Task: estimate the G0W0@r²SCAN (with r²SCAN's spin-orbit coupling added) result for dimorphite (As4S3).
Answer: calculated direct bandgap E_g,dir (G0W0 with SOC) 3.25 eV and calculated minimum direct gap minus fundamental gap from G0W0 with spin-orbit coupling 0.00 eV

Task: estimate the G0W0@r²SCAN (with r²SCAN's spin-orbit coupling added) result for Mg2HgZnSe4 (space group I-42m).
Answer: calculated direct bandgap E_g,dir (G0W0 with SOC) 2.44 eV and calculated minimum direct gap minus fundamental gap from G0W0 with spin-orbit coupling 0.00 eV

Task: estimate the G0W0@r²SCAN (with r²SCAN's spin-orbit coupling added) result for SnS (space group P213).
Answer: calculated direct bandgap E_g,dir (G0W0 with SOC) 2.32 eV and calculated minimum direct gap minus fundamental gap from G0W0 with spin-orbit coupling 0.04 eV

Task: estimate the G0W0@r²SCAN (with r²SCAN's spin-orbit coupling added) result for PbAl2O4 (space group Ama2).
Answer: calculated direct bandgap E_g,dir (G0W0 with SOC) 5.68 eV and calculated minimum direct gap minus fundamental gap from G0W0 with spin-orbit coupling 0.09 eV

Task: estimate the G0W0@r²SCAN (with r²SCAN's spin-orbit coupling added) result for RbBa2AgHg2Se2S2F2 (space group C2/m).
Answer: calculated direct bandgap E_g,dir (G0W0 with SOC) 2.82 eV and calculated minimum direct gap minus fundamental gap from G0W0 with spin-orbit coupling 0.12 eV

Task: estimate the G0W0@r²SCAN (with r²SCAN's spin-orbit coupling added) result for Tl2HfCl6 (space group Fm-3m).
Answer: calculated direct bandgap E_g,dir (G0W0 with SOC) 6.26 eV and calculated minimum direct gap minus fundamental gap from G0W0 with spin-orbit coupling 0.02 eV

Task: estimate the G0W0@r²SCAN (with r²SCAN's spin-orbit coupling added) result for Bi3SbS6 (space group P21/m).
Answer: calculated direct bandgap E_g,dir (G0W0 with SOC) 1.38 eV and calculated minimum direct gap minus fundamental gap from G0W0 with spin-orbit coupling 0.10 eV

Q: What does G0W0@r²SCAN (with r²SCAN's spin-orbit coupling added) give for BaHfW2O6 (space group Amm2)?
A: The calculated direct bandgap E_g,dir (G0W0 with SOC) is 2.09 eV and the calculated minimum direct gap minus fundamental gap from G0W0 with spin-orbit coupling is 0.00 eV.

Q: What does G0W0@r²SCAN (with r²SCAN's spin-orbit coupling added) give for YBiO3 (space group P4/nmm)?
A: The calculated direct bandgap E_g,dir (G0W0 with SOC) is 1.63 eV and the calculated minimum direct gap minus fundamental gap from G0W0 with spin-orbit coupling is 0.13 eV.

Q: What does G0W0@r²SCAN (with r²SCAN's spin-orbit coupling added) give for GaAsO4 (space group Imma)?
A: The calculated direct bandgap E_g,dir (G0W0 with SOC) is 4.47 eV and the calculated minimum direct gap minus fundamental gap from G0W0 with spin-orbit coupling is 0.05 eV.

Task: estimate the G0W0@r²SCAN (with r²SCAN's spin-orbit coupling added) result for Hg3BeS4 (space group I-42m).
Answer: calculated direct bandgap E_g,dir (G0W0 with SOC) 1.44 eV and calculated minimum direct gap minus fundamental gap from G0W0 with spin-orbit coupling 0.00 eV

Q: What does G0W0@r²SCAN (with r²SCAN's spin-orbit coupling added) give for CsBa2AgHg2Te2Se2F2 (space group Cm)?
A: The calculated direct bandgap E_g,dir (G0W0 with SOC) is 2.27 eV and the calculated minimum direct gap minus fundamental gap from G0W0 with spin-orbit coupling is 0.02 eV.